## hydroxylated m-HfO2(-111) with terminal and bridging OH coverages of 2.3 and 2.3 nm⁻², Hf atom (in Br2Hf; bonded to 2 Br, and to 3 O of the surface) of the adsorbed product of the step O-H* + O-HfBr3* → (O)2HfBr2* + HBr (earlier: HfBr4 binds at O-H and loses Br as HBr), coverage = 0.76/nm2
PBEsol ΔSCF on r2SCAN+rVV10 geometries results
remark: its lab check passed, but had no case like this; the product may have lower forms; less sure for a transition metal in a compound
E_B(Hf 4f7/2) − E_B(substrate Hf 4f7/2): -0.08 eV